Rb2ZnAsH (P21/m), Al substituting for Zn, 1 in 6 | DFT (PBEsol) | substitution energy: 0.57 eV
1T-ZrTe<sub>2</sub> (P-3m1), rhenium substitutional on zirconium (ReZr), 1 in 9 | HSE06 hybrid DFT (remark: doubtful: it includes the strain energy of another functional's geometry) | substitution energy: 4.12 eV